formula  case  method  remark  result
pristine β-Si3N4(10-10)  etch step CH3Cl(g) → CH3 (on 1 N) + Cl (on 1 Si), with the surface's N-Si parted (CH3Cl breaking its C-Cl bond), 1.32 nm² surface cell  rev-vdW-DF2//r²SCAN+rVV10  not checked against measurements  reactant adsorption energy (negative if bound) -1.17 eV; E(product) − E(separated reactants) -4.05 eV
otherwise hydrogen-covered silicon (110) surface  reaction Si2H6(g) → Si2H5* + H* (dissociative adsorption; Si2H5 goes to the Ge atom and H to the Si atom) at two bonded surface atoms (bare Si and bare Ge), 1.25 nm² surface cell  rev-vdW-DF2//r²SCAN+rVV10  not checked against measurements  adsorption energy before reaction (negative if bound) -0.43 eV; energy of the product relative to the separated reactants -1.85 eV
α-cristobalite SiO2(101) with 4.9 single Si-OH groups per nm²  reaction O-H* + SiMe3(NC4H8) → O-SiMe3* + pyrrolidine (first ligand exchange), 1.63 nm² surface cell  r²SCAN+rVV10  not checked against measurements  adsorption energy before reaction (negative if bound) -1.09 eV; energy change on going from the separated reactants to the separated products -0.86 eV; ΔE_rxn from the separated reactants to the separated products, at the most favourable site found -0.95 eV
otherwise H-covered 4H-SiC(11-20)  reaction SiH3Cl(g) → SiH3* + Cl* (dissociative adsorption; SiH3 goes to the C atom and Cl to the Si atom) at two bonded surface atoms (bare Si and bare C), 1.07 nm² cell  RPBE//r²SCAN+rVV10  not checked against measurements  adsorption energy before reaction (negative if bound) 0.21 eV; energy of the product relative to the separated reactants -1.42 eV
Br-covered Ge(001)-2×1  reaction H(g) + Br* → HBr(g) (abstraction by a radical) at a surface Ge atom, 2.56 nm² surface cell  HSE06-D3(BJ)//r²SCAN+rVV10 with a CCSD(T) cluster correction  not checked against measurements  adsorption energy before reaction (negative if bound) -0.03 eV; energy change on going from the separated reactants to the separated products -0.70 eV; energy change from separated reactants to products still adsorbed on the surface -1.02 eV; energy needed to release the adsorbed product into the gas phase 0.32 eV
H-terminated Si(110)  reaction SnH4(g) + H* → SnH3* + H2(g) (exchange with a surface group; the molecule's Sn atom gives one of its own H atoms to the leaving group, and takes the surface's) at a surface Si atom, 1.25 nm² surface cell  HSE06-D3(BJ)//r²SCAN+rVV10  not checked against measurements  adsorption energy before reaction (negative if bound) -0.26 eV; energy change on going from the separated reactants to the separated products -0.56 eV; energy change from separated reactants to products still adsorbed on the surface -0.61 eV; energy needed to release the adsorbed product into the gas phase 0.06 eV
otherwise clean (2×4)-reconstructed (001) surface of InP with mixed dimers  reaction H2(g) + CH3* → H* + CH4(g) (exchange with a surface group; the molecule's H atom bonds to the surface group's C atom, and the rest of the molecule stays on the surface) at a surface In atom, H bonded to a neighbouring P, A = 2.77 nm² per cell  r²SCAN+rVV10  not checked against measurements  adsorption energy before reaction (negative if bound) -0.05 eV; energy change on going from the separated reactants to the separated products -0.46 eV; energy change from separated reactants to products still adsorbed on the surface -0.58 eV; energy needed to release the adsorbed product into the gas phase 0.12 eV
clean GaAs(001)-β2(2×4)  reaction GaCl3(g) → GaCl2* + Cl* (dissociative adsorption; GaCl2 goes to the Ga atom and Cl to the As atom) at a threefold atom at the trench's edge and the dimer atom that it bears (bare Ga and bare As), 2.55 nm² surface cell  ωB97M-V//r²SCAN+rVV10  not checked against measurements  adsorption energy before reaction (negative if bound) -1.68 eV; ΔE_rxn from the separated reactants to the product, at the most favourable site found -1.11 eV